DFT results

F-doped silicon oxide (SiOF) with 7 at.% F (amorphous Si$_{36}$F$_{8}$O$_{68}$ model), reaction Si-F + HBr → Si-Br + HF of one molecule with one Si-F bond, at one 1.58 Å bond picked as typical, with the attacked Si bonded to F at 1.58, O at 1.60, O at 1.60 and O at 1.63 Å, and the leaving F to 1 Si, at the transition state
functional: r²SCAN+rVV10
remark: the glass is a bond-switching model
magnitude of the imaginary frequency with all other glass atoms fixed: 317 cm⁻¹
distance of the departing fluorine atom from the attacked silicon atom: 1.83 Å
d(Si–Br) between the attacked atom and the Br from the molecule: 2.65 Å
distance between the attacking molecule's bromine and the transferring hydrogen: 1.69 Å
distance between the leaving-group fluorine and the transferring hydrogen: 1.15 Å

borophosphosilicate glass with three B and two P to 14 Si (modelled as Si28B6P4O75), reaction B-O + H2O → B-OH + H-O of one molecule with one B-O bond, at one 1.37 Å bond picked as typical, with the attacked B bonded to 3 O, and the leaving O to 1 B and 1 Si at an angle of 138° to the bond, at the transition state
functional: r²SCAN+rVV10
remark: the glass is a bond-switching model
magnitude of the imaginary frequency with all other glass atoms fixed: 1075 cm⁻¹
distance of the departing oxygen atom from the attacked boron atom: 1.62 Å
d(B–O) between the attacked atom and the O from the molecule: 1.56 Å
distance between the attacking molecule's oxygen and the transferring hydrogen: 1.29 Å
distance between the leaving-group oxygen and the transferring hydrogen: 1.16 Å

hydrogenated amorphous silicon, with 10% H (modelled as H12Si108), reaction Si-Si + NH3 → Si-NH2 + H-Si of one molecule with one Si-Si bond, at one 2.49 Å bond picked for a low transition state, with the attacked Si bonded to 4 Si, and the leaving Si to 4 Si at angles of 82°, 111° and 132° to the bond, at the transition state
functional: r²SCAN+rVV10
remark: a learned potential made the glass; the highest of 2 saddles
magnitude of the imaginary frequency with all other glass atoms fixed: 934 cm⁻¹
distance between the attacked and leaving Si atoms: 3.69 Å
d(Si–N) between the attacked atom and the N from the molecule: 1.78 Å
distance between the attacking molecule's nitrogen and the transferring hydrogen: 1.43 Å
distance between the leaving-group silicon and the transferring hydrogen: 1.66 Å

amorphous SiBCN with 8% H (modelled as Si28B24N54C8H10), reaction B-N + NH3 → B-NH2 + H-N of one molecule with one B-N bond, at one 1.45 Å bond picked as typical, with the attacked B bonded to 2 N and 1 C, and the leaving N to 1 B and 2 Si at angles of 104° and 116° to the bond, at the transition state
functional: r²SCAN+rVV10
remark: the glass is a bond-switching model; the attacked bond doesn't fully break
magnitude of the imaginary frequency with all other glass atoms fixed: 1279 cm⁻¹
distance of the departing nitrogen atom from the attacked boron atom: 1.65 Å
d(B–N) between the attacked atom and the N from the molecule: 1.63 Å
distance between the attacking molecule's nitrogen and the transferring hydrogen: 1.38 Å
distance between the leaving-group nitrogen and the transferring hydrogen: 1.23 Å

amorphous InGaZnO4, reaction Ga-O + H2 → Ga-H + H-O of one molecule with one Ga-O bond, at one 1.84 Å bond picked for a low product, with the attacked Ga bonded to 4 O, and the leaving O to 2 Ga and 1 Zn at angles of 89° and 96° to the bond, at the transition state
functional: r²SCAN+rVV10
remark: a learned potential made the glass; reducing the cations instead may be far more favourable; leaves out any barrier to the bond's final parting
magnitude of the imaginary frequency with all other glass atoms fixed: 1186 cm⁻¹
distance of the departing oxygen atom from the attacked gallium atom: 1.96 Å
distance between the attacked Ga and the attacking H of the molecule: 1.94 Å
attacking hydrogen–transferred hydrogen separation: 1.00 Å
distance between the leaving-group oxygen and the transferring hydrogen: 1.25 Å

silicon-rich hydrogenated amorphous silicon nitride (SiN:H) with 13% H (modelled as Si52N56H16), reaction Si-Si + HF → Si-F + H-Si of one molecule with one Si-Si bond, at one 2.34 Å bond picked as typical, with the attacked Si bonded to 3 N and 1 Si, and the leaving Si to 3 N and 1 Si at angles of 94°, 101° and 129° to the bond, at the transition state
functional: r²SCAN+rVV10
remark: the glass is a bond-switching model; other bonds change too; the highest of 2 saddles
magnitude of the imaginary frequency with all other glass atoms fixed: 1119 cm⁻¹
distance between the attacked and leaving Si atoms: 2.60 Å
d(Si–F) between the attacked atom and the F from the molecule: 2.55 Å
distance between the attacking molecule's fluorine and the transferring hydrogen: 1.29 Å
distance between the leaving-group silicon and the transferring hydrogen: 1.87 Å

non-crystalline HfO$_{2}$, reaction Hf-O + NH3 → Hf-NH2 + H-O of one molecule with one Hf-O bond, transition-state structure, one representative bond of initial length 2.04 Å between the attacked Hf (bound to 6 O) and the departing O (bound to 3 Hf, at 103° and 140° to the bond)
functional: r²SCAN+rVV10
remark: a learned potential made the glass; other bonds change too; the attacked bond doesn't fully break
magnitude of the imaginary frequency with all other glass atoms fixed: 627 cm⁻¹
distance of the departing oxygen atom from the attacked hafnium atom: 2.20 Å
d(Hf–N) between the attacked atom and the N from the molecule: 2.38 Å
distance between the attacking molecule's nitrogen and the transferring hydrogen: 1.28 Å
distance between the leaving-group oxygen and the transferring hydrogen: 1.16 Å

phosphosilicate glass with one P to eight Si (modelled as Si32P4O74), reaction P-O + H2 → P-H + H-O of one molecule with one P-O bond, at one 1.57 Å bond picked as typical, with the attacked P bonded to 4 O, and the leaving O to 1 P and 1 Si at an angle of 153° to the bond, at the transition state
functional: r²SCAN+rVV10
remark: the glass is a bond-switching model; the highest of 2 saddles; the H passes by way of another atom; a higher saddle may lie on the way
magnitude of the imaginary frequency with all other glass atoms fixed: 1483 cm⁻¹
distance of the departing oxygen atom from the attacked phosphorus atom: 1.58 Å
distance between the attacked P and the attacking H of the molecule: 1.74 Å
attacking hydrogen–transferred hydrogen separation: 1.05 Å
distance between the leaving-group oxygen and the transferring hydrogen: 2.56 Å

non-crystalline MgSiO$_{3}$, reaction Si-O + NH3 → Si-NH2 + H-O of one molecule with one Si-O bond, at one 1.61 Å bond picked as typical, with the attacked Si bonded to 4 O, and the leaving O to 1 Si and 3 Mg at angles of 82°, 99° and 113° to the bond, at the transition state
functional: r²SCAN+rVV10
remark: a learned potential made the glass; other bonds change too; the attacked bond doesn't fully break
magnitude of the imaginary frequency with all other glass atoms fixed: 1299 cm⁻¹
distance of the departing oxygen atom from the attacked silicon atom: 1.72 Å
d(Si–N) between the attacked atom and the N from the molecule: 1.87 Å
distance between the attacking molecule's nitrogen and the transferring hydrogen: 1.38 Å
distance between the leaving-group oxygen and the transferring hydrogen: 1.21 Å

amorphous SiO2, reaction Si-O + H2O → Si-OH + H-O of one molecule with one Si-O bond, at one 1.62 Å bond picked as typical, with the attacked Si bonded to 4 O, and the leaving O to 2 Si at an angle of 128° to the bond, at the transition state
functional: r²SCAN+rVV10
remark: a learned potential made the glass
magnitude of the imaginary frequency with all other glass atoms fixed: 741 cm⁻¹
distance of the departing oxygen atom from the attacked silicon atom: 1.91 Å
d(Si–O) between the attacked atom and the O from the molecule: 1.79 Å
distance between the attacking molecule's oxygen and the transferring hydrogen: 1.21 Å
distance between the leaving-group oxygen and the transferring hydrogen: 1.19 Å

amorphous hydrogenated silicon carbonitride (a-SiCN:H) containing 39 at.% hydrogen (Si$_{36}$N$_{22}$C$_{28}$H$_{54}$ model), reaction Si-N + H2S → Si-SH + H-N of one molecule with one Si-N bond, at one 1.73 Å bond picked as typical, with the attacked Si bonded to 2 N and 2 C, and the leaving N to 1 H and 2 Si at angles of 121° and 123° to the bond, at the transition state
functional: r²SCAN+rVV10
remark: the glass is a bond-switching model; the attacked bond doesn't fully break
magnitude of the imaginary frequency with all other glass atoms fixed: 158 cm⁻¹
distance of the departing nitrogen atom from the attacked silicon atom: 1.88 Å
d(Si–S) between the attacked atom and the S from the molecule: 2.99 Å
distance between the attacking molecule's sulfur and the transferring hydrogen: 2.05 Å
distance between the leaving-group nitrogen and the transferring hydrogen: 1.06 Å

methyl-terminated OSG (SiCOH) with Me/Si ≈ 0.67 (Si$_{27}$C$_{18}$O$_{45}$H$_{54}$ cell), reaction Si-CH3 + H2S → Si-SH + CH4 of one molecule with one Si-CH3 bond, in the activated complex, from one site chosen for its low-lying saddle point, scissile bond 1.83 Å, target Si with a first shell of 3 O and 1 C, leaving C with 3 H and 1 Si at 111°, 111° and 111° to the scissile bond
functional: r²SCAN+rVV10
remark: the glass is a bond-switching model
magnitude of the imaginary frequency with all other glass atoms fixed: 589 cm⁻¹
distance of the departing carbon atom from the attacked silicon atom: 2.14 Å
d(Si–S) between the attacked atom and the S from the molecule: 2.57 Å
distance between the attacking molecule's sulfur and the transferring hydrogen: 1.82 Å
distance between the leaving-group carbon and the transferring hydrogen: 1.27 Å

amorphous Hf2Si2O5N2, reaction Si-O + HF → Si-F + H-O of one molecule with one Si-O bond, at one 1.6 Å bond picked for a low transition state, with the attacked Si bonded to 3 O and 1 N, and the leaving O to 1 Si and 1 Hf at an angle of 137° to the bond, at the transition state
functional: r²SCAN+rVV10
remark: a learned potential made the glass; other bonds change too; the highest of 2 saddles; the attacked bond doesn't fully break
magnitude of the imaginary frequency with all other glass atoms fixed: 132 cm⁻¹
distance of the departing oxygen atom from the attacked silicon atom: 1.69 Å
d(Si–F) between the attacked atom and the F from the molecule: 2.62 Å
distance between the attacking molecule's fluorine and the transferring hydrogen: 1.68 Å
distance between the leaving-group oxygen and the transferring hydrogen: 1.00 Å

organosilicate glass (SiCOH) with one methyl group to three Si (modelled as Si30C10O55H30), reaction Si-CH3 + HCl → Si-Cl + CH4 of one molecule with one Si-CH3 bond, at one 1.84 Å bond picked for a low transition state, with the attacked Si bonded to 3 O and 1 C, and the leaving C to 3 H and 1 Si at angles of 111°, 111° and 111° to the bond, at the transition state
functional: r²SCAN+rVV10
remark: the glass is a bond-switching model
magnitude of the imaginary frequency with all other glass atoms fixed: 256 cm⁻¹
distance of the departing carbon atom from the attacked silicon atom: 2.24 Å
d(Si–Cl) between the attacked atom and the Cl from the molecule: 2.72 Å
distance between the attacking molecule's chlorine and the transferring hydrogen: 1.89 Å
distance between the leaving-group carbon and the transferring hydrogen: 1.20 Å

H-free a-SiO_xC_y with 9 at.% C (cell composition Si$_{42}$C$_{10}$O$_{64}$), reaction Si-C + H2O → Si-OH + H-C of one molecule with one Si-C bond, at one 1.87 Å bond picked as typical, with the attacked Si bonded to 2 O and 2 C, and the leaving C to 4 Si at angles of 101°, 105° and 127° to the bond, at the transition state
functional: r²SCAN+rVV10
remark: the glass is a bond-switching model
magnitude of the imaginary frequency with all other glass atoms fixed: 879 cm⁻¹
distance of the departing carbon atom from the attacked silicon atom: 2.25 Å
d(Si–O) between the attacked atom and the O from the molecule: 1.80 Å
distance between the attacking molecule's oxygen and the transferring hydrogen: 1.27 Å
distance between the leaving-group carbon and the transferring hydrogen: 1.30 Å

a-SiN:H with 20 at.% H (Si$_{44}$N$_{62}$H$_{26}$ model), reaction Si-H + H2O → Si-OH + H2 of one molecule with one Si-H bond, at one 1.49 Å bond picked for a low transition state, with the attacked Si bonded to 1 H and 3 N, and the leaving H to 1 Si, at the transition state
functional: r²SCAN+rVV10
remark: the glass is a bond-switching model
magnitude of the imaginary frequency with all other glass atoms fixed: 1008 cm⁻¹
distance of the departing hydrogen atom from the attacked silicon atom: 1.72 Å
d(Si–O) between the attacked atom and the O from the molecule: 1.85 Å
distance between the attacking molecule's oxygen and the transferring hydrogen: 1.12 Å
d(H_leaving–H_transferred): 1.17 Å